Computed values

revTPSS gives W7Cr [Im-3m] a net spin moment of 0.00 Bohr magnetons per atom.

DFT (r2SCAN) predicts that YbFeO3 [R3c] has a net spin moment of 0.00 Bohr magnetons per atom. Experiment gives YbFeO3 (orthoferrite, Pnma) a saturation moment per atom of 0.009 μB (in a saturating field, weak ferromagnetic moment of canted antiferromagnet).